crystal	space group	case	theory	result
RhCo(10-10) surface	P-3m1	11.3 Å thick layer	DFT-HSE06	vacuum work function 4.49 eV
Co2Pd3	R-3m	neutral missing Pd atom (next to 3 Co and 9 Pd), 35-site supercell	r2SCAN+rVV10	total spin magnetic moment of the cell 33.85 Bohr magnetons; largest on-site spin moment 2.183 Bohr magnetons